Crystal & Space group & Case & Theory & Remark & Result \\
\hline
bare W(110) & - & surface W atom (bonded to H and 10 W, and to C and Hf of the adsorbate; 0.1 Å above the adsorbate-free surface's top heavy atom; one of 3 alike) beside reacted HfCp2Me2 (split into C10H10Hf (on W) and 2 × CH3 (on W)), coverage 0.88 per nm² & r2SCAN+rVV10 & other products may be lower & length of the W–H bond 2.08 angstrom; shortest W–W bond 2.71 angstrom; longest W–W bond 3.28 angstrom; length of the W-C bond to the adsorbed species 2.46 angstrom; length of the W-Hf bond to the adsorbed species 2.88 angstrom \\
copper & Fm$\bar{3}$m & substitutional Sb (Cu site) at the 1/2⟨110⟩ dislocation of edge character, Burgers vector b = 1/2⟨110⟩, ξ = ⟨112⟩, glide on (111), linear defect density of 1 per 8.7 Å & DFT-PBEsol & - & shortest bond length of Sb at the dislocation core 2.56 angstrom; Löwdin Q(Sb), core site -0.72 e; distance of the lowest-energy site from the dislocation core centre 4.2 angstrom; excess Voronoi volume of its most stable site in the clean dislocation core 5.8 % \\
(31$\bar{4}$4) twin boundary of hexagonal close-packed Zr & - & - & DFT-PBEsol & not checked against measurements; a lower structure may exist; the work of separation may be too high; may not be converged; may depend on the cell's size; the boundary is a wide layer & work of separation 3.07 J m-2 \\
InGaZnO$_4$ (amorphous, low density, 5.24 g/cm³) & - & Ga atom (bonded to 4 O at 1.83 to 1.89 Å) (the lower in coupling of 2 such), pristine, quenched model 4 & HSE06 on r2SCAN geometries & such values missed their lab check; a learned potential made the glass & C_Q(⁷¹Ga) -8.7 MHz \\
α-quartz silicon(IV) oxide & P3$_2$21 & O$_\text{i}$, energetically preferred configuration in each charge state & DFT-r2SCAN & not checked against measurements & lowest principal value of the elastic dipole tensor for q = -2, E$_F$ = E$_{VBM}$ (positive = expansive) -0.3 eV; intermediate principal component of the defect elastic dipole in charge state -2, Fermi energy at the valence-band maximum, positive for a defect that expands the host 8.5 eV; largest eigenvalue of the defect force-dipole tensor at charge -2, with the Fermi level at the valence band edge (positive when the defect expands the lattice) 10.0 eV \\
an isolated pair of neutral He and Cr atoms & - & lowest electronic state found, spin-unrestricted & scalar-relativistic CCSD(T) & unlike r2SCAN's & net number of unpaired electrons at 0.15 Å 2; net number of unpaired electrons at 0.3 Å 0.00; net number of unpaired electrons at 0.35 Å 0.00; net number of unpaired electrons at 0.4 Å 0.00; net number of unpaired electrons at 0.7 Å 0.00; net number of unpaired electrons at 1.3 Å 4 \\
solid Ga2(C7H10F6NO2)2(Me)4 (C7H10F6NO2 has SMILES COCCNCC([O-])(C(F)(F)F)C(F)(F)F) & - & molecular crystal, space group P21/c, 2 formula units per primitive cell, hypothetical packing copied from the In analogue & rev-vdW-DF2 & the molecule's bonds changed as the crystal relaxed, so its structure may be wrong & average Ga–O bond length 2.501 angstrom; average Ga–C bond length 1.967 angstrom; average Ga–N bond length 2.157 angstrom; shortest intermolecular C···H distance 2.54 angstrom; shortest intermolecular O···H distance 2.42 angstrom; shortest intermolecular F···H distance 2.47 angstrom \\
gas-phase reaction W(nPr)Cl5 → WCl5 + nPr & - & - & PBE0-D3(BJ) & - & W-C bond length to the leaving ligand in the reactant 2.174 angstrom; summed Wiberg-Mayer bond order to the departing ligand 0.79; relaxed force constant of the dissociating bond 166 N/m; Bader fragment charge of the leaving ligand before dissociation -0.02 e; vertical electronic dissociation energy (unrelaxed fragments) 235 kJ mol⁻¹ \\
hydrogenated amorphous silicon carbonitride (SiCN:H) with 39% H (modelled as Si36N22C28H54) & - & one He atom, at one cell's bottleneck, in a ring of 12 Si, 5 C and 7 N atoms, centred 1.76 Å from the nearest atom of the undisturbed glass, closest contact He to H 1.93 Å & r2SCAN+rVV10 & the glass is a bond-switching model & hopping distance for the barrier crossing 7.0 angstrom; largest net host-atom displacement for the hop across the barrier 0.1 angstrom; barrier height of that single hop above the higher of its two minima, at coarser numerical settings 0.43 eV; migration energy E$_m$ for that individual jump from its deeper side, computed with coarser settings 0.46 eV \\
germanium & Fd$\bar{3}$m & Si_Ge at the (111) intrinsic stacking fault, net charge 0 e & PBEsol on rescaled r2SCAN geometries (VASP) & not checked against measurements & E$_{seg}$ at the site nearest the fault plane, negative for binding 0.001 eV; E$_{seg}$ at the most stable site near the fault, negative for binding -0.006 eV \\
the aqueous cleavage of the Ta-O bond of TaO(OH)2-OTaO(OH)2 (a cluster model of Ta2O5) by HCl & - & 3 further explicit waters, etchant at 1 mol/L, its parts already together, a path on which the metal first binds the new group & ωB97M-V/SMD//B3LYP-D4 & this method missed its lab check; the change with temperature is unreliable; rough, as its top isn't a saddle; the metal has fewer neighbors than in many solids, so may react far more easily than its film; the metal may hold too few waters; ωB97M-V's barriers on metals are below measured ones; forms with a further bridge, which can be much lower, were left out & overall free-energy barrier ΔG‡ (80 °C, largest climb from the reactants or any earlier minimum) 36.3 kJ mol⁻¹; log10(k$_{Eyring}$/s⁻¹) per bond at 80 °C with 1 mol/L pre-associated etchant 7.5 \\
OH-terminated amorphous Ta$_2$O$_5$ (4.7 OH nm⁻²) & - & tricarbonyl(trimethylenemethane)ruthenium adsorbed, surface cell area 1.27 nm² & transition-state theory on HSE06-D3(BJ)//r2SCAN+rVV10 & not checked against measurements; one patch of a glass that a learned potential made; the slab has a lower form & Arrhenius E$_a$ for molecular desorption at 250 °C 1.01 eV; 150 °C rate constant for desorption as the intact molecule, as log10(k/s⁻¹) 5.5; 250 °C rate constant for desorption as the intact molecule, as log10(k/s⁻¹) 7.8; 350 °C rate constant for desorption as the intact molecule, as log10(k/s⁻¹) 9.3; 450 °C rate constant for desorption as the intact molecule, as log10(k/s⁻¹) 10.4 \\
amorphous In2O3 & - & O atom (bonded to 4 In; 3.11 Å from the defect) at an O vacancy holding one H (charge +1; as H on metal; the missing O was bonded to 4 In; nearest metals In at 2.0 Å, In at 2.5 Å, In at 2.6 Å, In at 3.0 Å and In at 3.7 Å) & DFT-r2SCAN & such values missed their lab check; a learned potential made the glass; the sign means little, as η is near 1 & ¹⁷O quadrupolar coupling constant C_Q -3.10 MHz; η (EFG) 0.95 \\
gaseous RuF2(CO) & - & name: carbonyldifluororuthenium & ωB97M-V without VV10//ωB97X-D3(BJ) & not checked against measurements & mean electronic polarisability at zero frequency 7.13 Å³ \\
twofold-coordinated N with a dangling bond (bonded to two Si) near Si$_3$N$_4$/GaN interfaces on polar GaN faces & - & 1.8 Å into the amorphous Si3N4 from interface 2, the N face, (000-1), of GaN against Si3N4, total charge 0, reaction: among the atoms of N• + H2, a step that breaks N-H and N-H and forms N-H & RPBE & one path at one site in one model; not checked against measurements & reaction energy referenced to isolated reactants, with the products fully separated 0.16 eV \\
AlN(0001) (top-layer Al sites: 75% Al-OH, 25% Al-H$_2$O) & - & etch step *Al + *OH + HBr(g) → *Al-Br + H2O(g) (HBr turning OH into H2O), cell area 1.00 nm² & r2SCAN+rVV10 & one edge is a state of the slab's back; the polar slab has an unscreened field; the surface is metastable, as it has a lower form & E$_{HOMO}$ − E$_{vac}$ of the slab before reaction -6.92 eV; position of the slab's lowest empty level prior to reaction, with the vacuum level set to zero -3.44 eV \\
non-crystalline In–Ga–Zn oxide with [In]:[Ga]:[Zn] = 2:1:1 & - & O atom (bonded to 2 In and 1 Zn; 3.74 Å from the defect) at interstitial H (charge +1; as a hydroxyl; nearest metals Zn at 2.3 Å, In at 2.6 Å, In at 2.7 Å, In at 2.9 Å and In at 2.9 Å) & HSE06 on r2SCAN geometries & such values missed their lab check; a learned potential made the glass & ¹⁷O quadrupolar coupling constant C_Q 4.61 MHz \\
CH$_2$NCH on Ni/Si-terminated NiSi(111) & - & - & optB88-vdW//rev-vdW-DF2 & the same calculation in rev-vdW-DF2 missed its lab check & formation energy referenced to gas-phase CH$_4$, NH$_3$ and H$_2$ 1.91 eV \\
monoclinic hafnium(IV) oxide & P2$_1$/c & N$_\text{O}$–H$_\text{i}$ complex, oxygen site having 4 hafnium neighbours, mean distance 2.20 Å, excess of spin-up over spin-down worth 1 μB at charge -1 and 0 μB at charge -2, charge -1 relaxed to a metastable form & DFT-HSE06 & one charge is never the lowest (negative U); the pair isn't bound at some charges & configuration-coordinate difference ΔQ between the q = -1 and q = -2 equilibrium geometries 3.62 amu^½ Å; largest shift in atomic position between the relaxed -1 and -2 charge states 0.55 angstrom \\
the gas-phase dissociative electron attachment e⁻ + GeCl3(OtBu) → GeCl3⁻ + OtBu & - & - & ωB97M-V//ωB97X-D3(BJ) & not checked against measurements & thermodynamic threshold energy at 0 K -0.20 eV \\
amorphous ZrO2 on amorphous Al2O3 & - & Zr atom (bonded to 7 O at 2.02 to 2.43 Å; 0.4 Å into the amorphous ZrO2 from the interface) in a stack & DFT-HSE06 & one small model of the interface & ground-state IAO charge of Zr 1.65 e \\
disilicon dinitride oxide & Cmc2$_1$ & F$_\text{O}$–Vac$_\text{Si}$ complex, charge -2, spin 1/2, about C1 symmetry, nucleus: Si with 1 O at 1.63 Å and 3 N at 1.68 to 1.76 Å, 1.68 Å from the atom with the most spin, mean of 2 alike & DD-PBE0 on HSE06 geometries & the isotropic part lacks core polarization & ²⁹Si a$_{iso}$ 33.6 MHz; b(²⁹Si) (A∥ = a + 2b) -2.53 MHz \\
Mo(111) surface reaction cyclo[CH$_2$CH$_2$CH$_2$CHCHCH]* → 1,3-cyclohexadiene* + H* & - & chd: 1,3-cyclohexadiene & r2SCAN+rVV10//rev-vdW-DF2 & not checked against measurements & reaction energy for separately adsorbed reactants and products -0.48 eV \\
the reactant complex of the gas-phase ligand exchange Ir(C2H4)2Cp + Al(CH3)3 → Ir(C2H4)2(CH3) + Al(CH3)2Cp & - & singlet & ωB97M-V//ωB97X-D3(BJ) & not checked against measurements & H − H(separated reactants) at 298 K -55.3 kJ mol⁻¹ \\
OH-terminated amorphous Al$_2$O$_3$ (7.2 OH nm⁻²) & - & reaction O-H* + HfCl4 → O-HfCl3* + HCl at a full inhibitor layer of bis(dimethylamino)dimethylsilane (bound by SiMe2(NMe2)2 + H* → SiC4H12N* + C2H7N; 1.8 per nm²), 1.11 nm² surface unit cell, gas-phase pressure of 10 Pa & transition-state theory on ωB97M-V//r2SCAN+rVV10 & not checked against measurements; a lower path may exist; from a constrained structure, not a true saddle; one patch of a glass that a learned potential made; the slab has a lower form; the top may be a constrained point on the way into the layer; with estimated vibrations & Arrhenius activation energy of the reaction from the adsorbed state at 250 °C 1.44 eV; decadic logarithm of the rate coefficient in s⁻¹ for reaction out of the adsorbed state at 250 °C 0.4; log10 of the fraction of impinging molecules that react at 250 °C -2.2 \\
diamond cubic elemental silicon & Fd$\bar{3}$m & Zn$_\text{Si}$–F$_\text{i}$ complex, charge 0, spin 1/2, about Cs symmetry, nucleus: Si with 4 Si at 2.36 Å, 3.7 Å from the atom with the most spin, mean of 2 alike & PBEsol on HSE06 geometries & the isotropic part lacks core polarization & ²⁹Si a$_{iso}$ -9.41 MHz; b(²⁹Si) (A∥ = a + 2b) -3.16 MHz \\
solid Mo(C20H30Si)H2 (C20H30Si has SMILES Cc1c(C)c(C)[c-]([Si](C)(C)[c-]2c(C)c(C)c(C)c2C)c1C) & - & molecular solid, space group: P$\bar{1}$, formula units per primitive cell: 4, packing: hypothetical, from the W analog & rev-vdW-DF2 & - & average Mo–C bond length 2.292 angstrom; shortest intermolecular C···H distance 2.58 angstrom; closest approach of hydrogen atoms in different molecules 2.01 angstrom; closest approach of carbon atoms in different molecules 3.57 angstrom \\
non-crystalline In–Ga–Zn oxide with [In]:[Ga]:[Zn] = 4:2:3 & - & O atom (bonded to 1 In, 1 Ga and 2 Zn; 2.97 Å from the defect) at an O vacancy (charge +2; the missing O was bonded to 3 In; nearest metals In at 2.3 Å, In at 2.4 Å, In at 2.7 Å, Ga at 3.0 Å and Zn at 3.1 Å) & LAK on r2SCAN geometries & such values missed their lab check; a learned potential made the glass; includes a lasting rearrangement of the glass & ¹⁷O quadrupolar coupling constant C_Q 2.94 MHz \\
the gas-phase dissociation AuMe(C2H4) → Au(C2H4) + CH3 & - & - & CCSD(T)//ωB97X-D3(BJ) & not checked against measurements & bond dissociation energy D_0 3.30 eV \\
N substituting for S in free-standing monolayer 1T-HfS$_2$ & - & - & DFT-HSE06 & depends on the cell's size; a lower bound, as the guest's own compounds aren't counted; not checked against measurements & E$_{form}$ of the neutral defect, Hf-rich, N reference: N$_2$ gas -0.44 eV; E$_{form}$ of the neutral defect, S-rich, N reference: N$_2$ gas 2.22 eV \\
amorphous In-Ga-Zn oxide (In:Ga:Zn = 3:2:1) & - & O atom (bonded to 1 In and 2 Ga; 3.62 Å from the defect) at an O vacancy holding two H (charge 0; as two H on metals; the missing O was bonded to 2 In and 1 Zn; nearest metals In at 2.0 Å, Zn at 2.3 Å, In at 2.4 Å, Ga at 2.8 Å and Ga at 3.4 Å) & HSE06 on r2SCAN geometries & such values missed their lab check; a learned potential made the glass & ¹⁷O quadrupolar coupling constant C_Q 5.78 MHz \\
Ge–H bond scission by OH⁻(aq) in the SiGe model cluster Ge(SiH$_3$)$_2$F–H & - & microsolvated by 3 extra waters, 1 mol/L etchant, associative route & ωB97M-V/C-PCM//B3LYP-D4 & this method missed its lab check & Gibbs free energy of the reactant complex relative to the separated reactants at 25 °C 26.5 kJ mol⁻¹; ΔG(INT) vs. separated reactants (adduct, 25 °C) -14.9 kJ mol⁻¹; TS2 free energy referenced to the infinitely separated reactants (Ge–H bond rupture and 2-fold H transfer, 25 °C) 85.1 kJ mol⁻¹; Gibbs free energy of the product complex relative to the separated reactants at 25 °C -31.5 kJ mol⁻¹ \\